1. diamond cubic Si in Fd-3m, interstitial Mo, charge +1, spin 1/2, about C3v symmetry, nucleus: Si with 4 Si at 2.35 to 2.36 Å, 4.5 Å from the atom with the most spin, mean of 6 alike: PBEsol on HSE06 geometries (remark: sensitive to the k-mesh; the isotropic part lacks core polarization) ²⁹Si a_iso 1.55 MHz, anisotropic HF interaction constant b for ²⁹Si (defined by A∥ = a + 2b) 0.36 MHz
2. 4H-SiC, Si monovacancy (VSi), 4H polytype, charge -3, spin 1/2, on the quasi-cubic site of Si, about Cs symmetry, nucleus: Si with 4 C at 1.83 to 1.91 Å, 1.83 Å from the atom with the most spin, mean of 2 alike: PBEsol on HSE06 geometries (remark: a mean over unlike nuclei or directions; the isotropic part lacks core polarization) ²⁹Si a_iso 21.3 MHz, anisotropic HF interaction constant b for ²⁹Si (defined by A∥ = a + 2b) 0.27 MHz